First-principles data

| Crystal | Case | Theory | Result |
|---|---|---|---|
| SnSeTe | point defect As_Se in a sheet, 14.3% As | PBEsol | thickness excluding van der Waals radii 3.542 angstrom; average of the 3 shortest interatomic distances from the doping site 2.679 angstrom; relative variation of the area per atom -1.265 % |
| GaAl2P3 | film, in (010) orientation,, about 12 Å thick ({110} on the underlying cubic axes) | PBEsol | theoretical direct band gap 1.686 eV |